[DFT-LDA] face-centered cubic Ba, (111) surface, 7.1 Å film: work function = 2.60 eV; vs observed: Ba (bcc, Im-3m): work function = 2.49 eV (polycrystal)
[PBE+D4] Al6As3Sb2P (space group Cm): hole mass (harmonic mean over directions) = 0.248 m_e, shear modulus (Hill average) = 38.10 GPa, Young's modulus (Hill average) = 96.21 GPa, highest zone-centre vibration of the computed cell = 427.0 cm⁻¹
[DFT (PBE)] SiC (space group C2): density of states within about 0.4 eV of the Fermi level = 0.193 states/eV per atom
[AM05] AuCu3-type YIn3, neutral indium monovacancy, 32-atom cell: density of states within about 0.4 eV of the Fermi level = 0.418 states/eV per atom
[DFT (PBEsol)] magnetite (Fe3O4) (space group Fd-3m), zinc-for-iron substitution (4-fold site), 1 in 12: lattice constant a = 8.305 Å, mean distance from the doped site to its 4 nearest neighbours = 1.941 Å, change in volume per atom = 1.377 %
[DFT (PBE)] SnSi2Ge3 (space group P3m1), (11-20) surface, 8.2 Å film, hydrogen-capped: electron affinity = 3.50 eV
[rVV10] ordered Ga0.5Al0.5Ni (space group Fm-3m), neutral aluminum antisite on the nickel site, 32-atom cell: density of states within about 0.4 eV of the Fermi level = 0.391 states/eV per atom
[DFT-LDA] ZrCo6Si4Ge2 (space group P3m1): density = 7.635 g/cm³, mean distance to the nearest neighbour = 2.343 Å, lattice constant a = 4.860 Å, lattice constant c = 7.467 Å, mean distance from Ge to its 6 nearest neighbours = 2.438 Å, mean distance from Si to its 6 nearest neighbours = 2.369 Å
[DFT (PBE)] C40 CrSi2 (space group P6222), (0001) surface, 10.6 Å film (remark: doubtful): mean distance to the nearest neighbour = 2.411 Å, distance between the film's outermost nuclei = 8.601 Å, shortest distance between two atoms = 2.343 Å
[PET-OMat-S (machine-learned potential)] ordered In0.5Al0.5Sb (space group R3m), neutral indium monovacancy, 28-atom cell, from the pure elements: formation energy = 2.06 eV
[DFT-LDA] PbSn3O4 (space group Amm2), sheet, 1 layer: hole mass (harmonic mean over directions) = 3.663 m_e
[DFT-LDA] Co (space group Fm-3m), (111) surface, 10.2 Å film: density of states within about 0.2 eV of the Fermi level = 1.214 states/eV per atom, spin polarisation near the Fermi level = -72.64 %, largest spin moment on one atom = 1.729 μB
[DFT (PBEsol)] cristobalite-type BAsO4, neutral boron antisite on the arsenic site, 30-atom cell: calculated widest gap near the Fermi level = 3.461 eV, calculated gap between filled and empty levels = 0.816 eV
[PBE0@PBE] K2Sn2AsSb (space group P3m1), (11-20) surface, 6.5 Å film: calculated band gap = 1.41 eV
[RPBE] IrCo (space group C2/m), (001) surface, 17.3 Å film: density of states within about 0.2 eV of the Fermi level = 1.406 states/eV per atom, spin polarisation near the Fermi level = -15.90 %, largest spin moment on one atom = 1.661 μB
[DFT (PBE)] ordered HfSe0.5S1.5, sheet: ionization energy = 6.11 eV
[DFT (PBEsol)] ordered InSb0.75As0.25 (space group P-43m), neutral indium antisite on the arsenic site, 32-atom cell: mean outward shift of the defect site's first shell of neighbours = 0.080 Å, largest shift of a host atom = 0.080 Å
[PW91] ordered Cd0.5Zn0.5S (space group P-4m2), gold-for-cadmium substitution, 1 in 8 (remark: doubtful: it includes the strain energy of another functional's geometry): substitution energy = 2.29 eV
[MACE-MPA-0 (machine-learned potential)] Zr2CN (space group P4/mmm): bulk modulus = 256 GPa
[DFT-LDA] Co3Ni2Si10 (space group P-1), Cu substituting for Ni, 1 in 4: substitution energy = 1.64 eV
[DFT (PBE)] Hf2ZrCN2 (space group Imm2), (010) surface, 9.1 Å film: density of states within about 0.2 eV of the Fermi level = 0.207 states/eV per atom
[DFT (PBE)] TiHfCN (space group R3m): lattice constant a = 3.154 Å, lattice constant c = 15.40 Å
[DFT (PBEsol)] orthorhombic ZnGeN2 (space group Pna21), (010) surface, 16.0 Å film: surface energy = 1.80 J/m2
[HSE06@PBE] YCl3 (space group C2/m), sheet, 1 layer: electron affinity = 2.74 eV
[r2SCAN meta-GGA] diamond-cubic Ge, (111) surface, 10.0 Å film, hydrogen-capped (remark: doubtful: it includes the strain energy of another functional's geometry): surface energy relative to the bulk and H2 molecules = 0.281 J/m²
[DFT-LDA] Bi2SSeTe (space group R3m), sheet, 1 layer: cleavage energy = 0.28 J/m2
[DFT (PBEsol)] ordered Hg0.2Zn0.8Te (space group I-4), cadmium-for-mercury substitution, 1 in 4: substitution energy = -0.47 eV
[DFT (PBEsol)] beryllium zinc oxide (BeZnO2) (space group I-42d), (110) surface, 9.1 Å film: calculated band gap = 2.58 eV
[DFT (PBE)] Li7Sn2 intermetallic (space group Cmmm), neutral lithium monovacancy (site 1 of 6), 36-atom cell: density of states within about 0.4 eV of the Fermi level = 0.191 states/eV per atom
[DFT (PBEsol)] Nb3CN2 (space group P-6m2), neutral C vacancy, 24-atom cell, from the pure elements: formation energy = 1.99 eV
[DFT-LDA] Bi2InSbS2Te4 (space group Pm): shear modulus (Hill average) = 18.86 GPa, Young's modulus (Hill average) = 48.39 GPa, highest zone-centre vibration of the computed cell = 206.8 cm⁻¹, Poisson's ratio (Hill average) = 0.283
[DFT (PBE)] PtNiGeSi (space group P4mm), (110) surface, 9.5 Å film: work function = 4.72 eV